Computed values

We ran scalar-relativistic r2SCAN on an isolated pair of neutral Te and Ba atoms (lowest electronic state found, positive if the Ba end is positive) and found that its dipole moment with the atoms 1.4 Å apart is 3.15 D, its dipole moment with the atoms 1.5 Å apart is 0.93 D, its dipole moment with the atoms 1.6 Å apart is 1.26 D, its dipole moment with the atoms 1.8 Å apart is 0.50 D, its dipole moment with the atoms 2 Å apart is 3.53 D and its dipole moment with the atoms 2.2 Å apart is 5.91 D.
We ran PBE0-D3(BJ) on gaseous Ti(nPr)Cl3 and found that its electric dipole moment is 2.18 D, its HOMO level is -8.23 eV, its calculated frontier orbital energy gap is 5.29 eV, its ZPE correction to the electronic energy is 253.5 kJ/mol, its S⦵(298 K) is 437 J/(mol K) and its harmonic frequency of the strongest IR band is 503 cm^-1.
We ran ωB97X-D3(BJ) on gaseous Ru(Si(OSiH3)3)(CH3)(tmm)(CO)2 (tmm: trimethylenemethane) and found that its electric dipole moment is 1.88 D.
We ran PBE0-D3(BJ) on gaseous SiCl3(hmds) (hmds: bis(trimethylsilyl)amido) and found that its electric dipole moment is 2.88 D, its HOMO level is -7.61 eV, its calculated frontier orbital energy gap is 7.19 eV, its ZPE correction to the electronic energy is 620.6 kJ/mol, its S⦵(298 K) is 625 J/(mol K) and its harmonic frequency of the strongest IR band is 887 cm^-1.
When gaseous AlH(NHtBu) (name: (tert-butylamido)hydridoaluminium) is calculated with ωB97M-V without VV10//ωB97X-D3(BJ), the electric dipole moment is 1.37 D.
When gaseous AlH(OMe) (name: hydrido(methoxo)aluminium) is calculated with ωB97M-V without VV10//ωB97X-D3(BJ), the electric dipole moment is 1.29 D.
We ran PBE0-D3(BJ) on gaseous Al(CH3CH(CH2)CH3)2(hfac) (hfac: hexafluoroacetylacetonate) and found that its μ is 0.93 D, its HOMO energy is -6.91 eV, its calculated HOMO-LUMO gap (E_LUMO − E_HOMO) is 3.49 eV, its zero-point correction is 817.3 kJ/mol and its standard absolute entropy, 298 K is 696 J/(mol K).
When a neutral P atom interacting with a neutral Cd atom in vacuum (lowest-energy state found, μ > 0 for Cd(δ+) polarity) is calculated with scalar-relativistic r2SCAN, the dipole moment with the atoms 2 Å apart is 3.65 D, the dipole moment with the atoms 2.2 Å apart is 0.44 D, the dipole moment with the atoms 2.4 Å apart is 0.72 D and the dipole moment with the atoms 2.6 Å apart is 0.94 D.
We ran PBE0-D3(BJ) on gaseous Se(SiH3)Cl and found that its electric dipole moment is 1.73 D, its HOMO level is -7.01 eV, its calculated frontier orbital energy gap is 4.57 eV, its ZPE correction to the electronic energy is 69.8 kJ/mol, its S⦵(298 K) is 321 J/(mol K) and its harmonic frequency of the strongest IR band is 882 cm^-1.
When an isolated pair of neutral As and I atoms (lowest electronic state found, positive if the I end is positive) is calculated with scalar-relativistic r2SCAN, the dipole moment with the atoms 0.7 Å apart is -0.49 D, the dipole moment with the atoms 0.8 Å apart is -0.32 D, the dipole moment with the atoms 0.9 Å apart is 0.37 D, the dipole moment with the atoms 1 Å apart is 0.88 D, the dipole moment with the atoms 1.1 Å apart is 1.17 D and the dipole moment with the atoms 1.2 Å apart is 1.33 D.
When a neutral Be atom interacting with a neutral Sc atom in vacuum (lowest-energy state found, μ > 0 for Sc(δ+) polarity) is calculated with scalar-relativistic r2SCAN, the dipole moment with the atoms 1.3 Å apart is 4.64 D, the dipole moment with the atoms 1.4 Å apart is 4.31 D, the dipole moment with the atoms 1.5 Å apart is 4.10 D, the dipole moment with the atoms 1.6 Å apart is 3.54 D, the dipole moment with the atoms 1.8 Å apart is 3.11 D and the dipole moment with the atoms 2 Å apart is 1.66 D.
When a neutral H atom interacting with a neutral Ir atom in vacuum (lowest-energy state found, μ > 0 for Ir(δ+) polarity) is calculated with scalar-relativistic r2SCAN, the dipole moment with the atoms 1.3 Å apart is 1.11 D.
When gaseous Hf(OMe)4(NMe3) is calculated with PBE0-D3(BJ), the electric dipole moment is 1.25 D, the HOMO level is -7.15 eV, the calculated frontier orbital energy gap is 6.89 eV, the ZPE correction to the electronic energy is 756.6 kJ/mol, the S⦵(298 K) is 650 J/(mol K) and the harmonic frequency of the strongest IR band is 1193 cm^-1.
When gaseous CuCp(NCMe) (name: (acetonitrile)(cyclopentadienyl)copper) is calculated with ωB97M-V without VV10//ωB97X-D3(BJ), the electric dipole moment is 8.35 D.
When a neutral B atom interacting with a neutral Lu atom in vacuum (lowest-energy state found, μ > 0 for Lu(δ+) polarity) is calculated with scalar-relativistic r2SCAN, the dipole moment with the atoms 1 Å apart is 4.40 D, the dipole moment with the atoms 1.1 Å apart is 4.90 D, the dipole moment with the atoms 1.2 Å apart is 5.24 D, the dipole moment with the atoms 1.3 Å apart is 5.47 D, the dipole moment with the atoms 1.4 Å apart is 5.71 D and the dipole moment with the atoms 1.5 Å apart is 6.01 D.
We ran ωB97X-D3(BJ) on gaseous Ru(CH3O)Cl3 (remark: a ground state's spin is unsure) and found that its electric dipole moment is 4.00 D.
We ran scalar-relativistic r2SCAN on a neutral S atom interacting with a neutral Ar atom in vacuum (lowest-energy state found, μ > 0 for Ar(δ+) polarity) and found that its dipole moment with the atoms 0.45 Å apart is 0.40 D, its dipole moment with the atoms 0.5 Å apart is 0.42 D, its dipole moment with the atoms 0.6 Å apart is 0.63 D, its dipole moment with the atoms 0.7 Å apart is 2.15 D, its dipole moment with the atoms 0.8 Å apart is 1.57 D and its dipole moment with the atoms 0.9 Å apart is 1.73 D.
When gaseous Si(nBu)Cl2 (name: butyldichlorosilicon) is calculated with ωB97M-V without VV10//ωB97X-D3(BJ), the electric dipole moment is 2.42 D.
We ran ωB97M-V without VV10//ωB97X-D3(BJ) on gaseous InF3(NHMe2) (name: (dimethylamine)trifluoroindium) and found that its electric dipole moment is 6.49 D.
We ran rev-vdW-DF2 on gaseous ZnC7H16O, the monomer of Zn4(OCH2tBu)4(Et)4 (from the crystal with space group P42/n, 2 formula units per primitive cell) and found that its electric dipole moment is 1.66 D.
We ran PBE0-D3(BJ) on gaseous BeH2 and found that its electric dipole moment is 0.00 D, its HOMO level is -8.81 eV, its calculated frontier orbital energy gap is 7.95 eV, its ZPE correction to the electronic energy is 33.9 kJ/mol, its S⦵(298 K) is 175 J/(mol K) and its harmonic frequency of the strongest IR band is 711 cm^-1.
When gaseous SiMe3(nBu) is calculated with PBE0-D3(BJ), the electric dipole moment is 0.08 D, the HOMO level is -7.74 eV, the calculated frontier orbital energy gap is 7.50 eV, the ZPE correction to the electronic energy is 611.7 kJ/mol, the S⦵(298 K) is 461 J/(mol K) and the harmonic frequency of the strongest IR band is 877 cm^-1.
We ran ωB97M-V without VV10//ωB97X-D3(BJ) on gaseous SiFCl2 (name: dichlorofluorosilyl radical) and found that its electric dipole moment is 0.90 D.
We ran scalar-relativistic r2SCAN on a neutral Ba atom interacting with a neutral La atom in vacuum (lowest-energy state found, μ > 0 for La(δ+) polarity) and found that its dipole moment with the atoms 2.4 Å apart is -1.17 D, its dipole moment with the atoms 2.6 Å apart is -2.10 D and its dipole moment with the atoms 2.8 Å apart is -1.83 D.